## RuIrNiAl (space group R3m)
DFT (PBE) results
density of states within about 0.2 eV of the Fermi level: 1.179 states/eV per atom

## tetragonal BaFeCoAs2 (space group I-4m2, No. 119), (100) plane strained biaxially by +1.2%
DFT (PBE) results
density of states within about 0.2 eV of the Fermi level: 0.573 states/eV per atom
energy relative to the unstrained cell: 2.572 meV/atom
mean in-plane stress, positive in tension: 1.763 GPa

## NiAs-type CrSb (space group P63/mmc, No. 194), uniaxial strain ε = -1% along [11-20]
DFT (PBE) results
density of states within about 0.2 eV of the Fermi level: 0.553 states/eV per atom
mean Fermi velocity: 4.687 10⁵ m/s
spin polarisation near the Fermi level: 34.20 %
largest spin moment on one atom: 2.849 μB
energy relative to the unstrained cell: 0.598 meV/atom
uniaxial stress, positive in tension: -0.863 GPa
lab value: unstrained CrSb (NiAs type, P63/mmc): ordered moment 2.8 μB (for Cr, neutron diffraction)

## PdAuPb4 (space group I422), +1.2% biaxial strain in the (001) plane
DFT (PBEsol) results
density of states within about 0.2 eV of the Fermi level: 0.451 states/eV per atom

## C15 HfV2 (space group Fd-3m)
DFT (PBEsol) results
density of states within about 0.2 eV of the Fermi level: 2.106 states/eV per atom

## orthorhombic RuTaO4 (space group Cmmm, No. 65)
DFT (PBE) results
density of states within about 0.2 eV of the Fermi level: 0.596 states/eV per atom

## bcc Ta
DFT (PBEsol) results
density of states within about 0.2 eV of the Fermi level: 1.306 states/eV per atom
mean Fermi velocity: 6.118 10⁵ m/s

## rock-salt YTe (space group Fm-3m)
r2SCAN meta-GGA results
density of states within about 0.2 eV of the Fermi level: 0.571 states/eV per atom
mean Fermi velocity: 7.999 10⁵ m/s
shear modulus (Hill average): 25.75 GPa
Young's modulus (Hill average): 68.39 GPa
elastic constant C11: 164.4 GPa
elastic constant C12: 17.20 GPa

## YMnAs2 (space group P4/nmm)
DFT-LDA results
density of states within about 0.2 eV of the Fermi level: 0.456 states/eV per atom
spin polarisation near the Fermi level: -1.02 %
largest spin moment on one atom: 1.761 μB

## orthorhombic IrNi2Au (space group Pmmm, No. 47), at 1.5 GPa
DFT (PBE) results
density of states within about 0.2 eV of the Fermi level: 1.476 states/eV per atom
mean Fermi velocity: 2.057 10⁵ m/s
spin polarisation near the Fermi level: -0.51 %
largest spin moment on one atom: 0.304 μB

## cubic YN (space group Fm-3m, No. 225), same cell size and shape as ScN
DFT (PBEsol) results
remark: doubtful
density of states within about 0.2 eV of the Fermi level: 0.051 states/eV per atom

## ReCoSi2 (space group P21)
DFT (PBEsol) results
density of states within about 0.2 eV of the Fermi level: 0.414 states/eV per atom